{"compound": "reaction Ru(EtCp)(dmpd)* → Ru(dmpd)* + (EtCp)* on Ru(10-15) precovered with 1.2 (EtCp) per nm²", "system": "1.69 nm² cell, dmpd: 2,4-dimethylpentadienyl", "method": "harmonic transition-state theory on optB88-vdW//rev-vdW-DF2", "remark": "the same calculation in rev-vdW-DF2 missed its lab check on clean surfaces' barriers; the barrier may be far too high, as the path may not begin at the reactant's lowest pose; the saddle is mainly another motion than the bond's breaking; may be too fast, as any rise to the separated fragments isn't counted", "log10 of the rate constant of the forward reaction in s⁻¹ at 200 °C": 0.1, "log10 of the rate constant of the forward reaction in s⁻¹ at 300 °C": 2.0, "log10 of the rate constant of the forward reaction in s⁻¹ at 400 °C": 3.4, "log10(reaction probability per collision from the gas) at 300 °C, site blocking by the layer ignored": 0.0}